First-principles data

[HSE06@PBE] double perovskite Ba2ZnMoO6, (001) in-plane biaxial strain of -2.25%: theoretical band gap E_g = 4.01 eV
[PBE+D3(BJ)] ScGaS3 (space group P3m1): lowest ω_opt(Γ) (< 0 if imaginary) = 56.15 cm⁻¹, orientationally averaged electronic relative permittivity ε_r,∞ = 6.989, directionally averaged long-wavelength refractive index = 2.644